DFT results

Crystal, Case, Functional, Remark, Result
"hydroxylated α-Al2O3(0001), with 15.3 bridging OH per nm²", "reaction O-H* + O-W(NtBu)2(NMe2)* → (O)2W(NtBu)2* + HNMe2 (later ligand exchange; following O-H* + W(NtBu)2(NMe2)2 → O-W(NtBu)2(NMe2)* + HNMe2; the grafted W is bonded to one O and two OH of the surface), slab area 1.37 nm² per cell", r²SCAN+rVV10, -, TS bond length of the new H-N bond 1.34 angstrom; saddle-point distance R(O···H) of the bond broken in the reaction 1.18 angstrom; saddle-point distance R(W···N) of the bond broken in the reaction 2.16 angstrom; transition-state ν_imag (lower bound) 706 1/cm
Re(0001) clean surface, "reaction N2H4 → NHNH2* + H* (dissociative adsorption), periodic surface cell, 1.05 nm²", r²SCAN+rVV10, -, "R(H-N) in the transition-state geometry, bond broken 1.45 angstrom; lower bound on the magnitude of the imaginary frequency at the transition state 1326 1/cm"
a-SiO2 surface with an areal OH density of 4.1 × 10¹⁴ cm⁻², "reaction O-H* + O-Nb(NtBu)(NEt2)2* → (O)2Nb(NtBu)(NEt2)* + HNEt2 (later ligand exchange; following O-H* + Nb(NtBu)(NEt2)3 → O-Nb(NtBu)(NEt2)2* + HNEt2; the grafted Nb is bonded to one O of the surface), slab area 1.45 nm² per cell", r²SCAN+rVV10, one patch of a glass that a learned potential made, TS bond length of the new H-N bond 1.14 angstrom; TS bond length of the new Nb-O bond 3.18 angstrom; saddle-point distance R(O···H) of the bond broken in the reaction 1.36 angstrom; saddle-point distance R(Nb···N) of the bond broken in the reaction 2.17 angstrom
"hydroxylated ZrO2(-111) of the monoclinic phase, with 4.5 bridging OH groups per nm²", "reaction O-H* + O-Zr(NEt2)3* → (O)2Zr(NEt2)2* + HNEt2 (later ligand exchange; following O-H* + Zr(NEt2)4 → O-Zr(NEt2)3* + HNEt2; the grafted Zr is bonded to two O of the surface), slab area 1.33 nm² per cell", r²SCAN+rVV10, -, "TS bond length of the new H-N bond 1.39 angstrom; saddle-point distance R(O···H) of the bond broken in the reaction 1.16 angstrom; transition-state Zr-N bond length, shorter of the two bonds broken 2.27 angstrom; interatomic Zr-N distance at the TS for the longer of two bonds that break 3.29 angstrom; transition-state ν_imag (lower bound) 842 1/cm"
Si(100)-(2×1):H (one H per dimer atom), "reaction Si-H* + SiH2(NMe2)2 → Si-SiH2(NMe2)* + HNMe2 (ligand exchange on a hydrogen-ended surface), slab area 1.18 nm² per cell", r²SCAN+rVV10, -, TS bond length of the new H-N bond 1.04 angstrom; Si–Si separation in the transition state (bond formed in the reaction) 3.09 angstrom; saddle-point distance R(Si···H) of the bond broken in the reaction 2.36 angstrom; saddle-point distance R(Si···N) of the bond broken in the reaction 1.90 angstrom
"hydroxylated β-Ga2O3(010) surface (5.8 terminal OH nm⁻², 5.8 bridging OH nm⁻²)", "reaction O-H* + Ga(NEt2)3 → O-Ga(NEt2)2* + HNEt2 (first ligand exchange), periodic surface cell, 1.37 nm²", r²SCAN+rVV10, -, "d(H–N) at the TS (bond formed) 1.27 angstrom; d(Ga–O) at the TS (bond formed) 1.96 angstrom; R(O-H) in the transition-state geometry, bond broken 1.24 angstrom; R(Ga-N) in the transition-state geometry, bond broken 1.97 angstrom; lower bound on the magnitude of the imaginary frequency at the transition state 571 1/cm"
"hydroxylated monoclinic HfO2(001), with 7.6 bridging OH per nm²", "reaction O-H* + Ta(NtBu)(NEt2)3 → O-Ta(NtBu)(NEt2)2* + HNEt2 (first ligand exchange), 1.06 nm² cell", r²SCAN+rVV10, crowded by its periodic images, "d(H–N) at the TS (bond formed) 1.54 angstrom; d(Ta–O) at the TS (bond formed) 2.65 angstrom; R(O-H) in the transition-state geometry, bond broken 1.08 angstrom; R(Ta-N) in the transition-state geometry, bond broken 2.14 angstrom; lower bound on the magnitude of the imaginary frequency at the transition state 78 1/cm"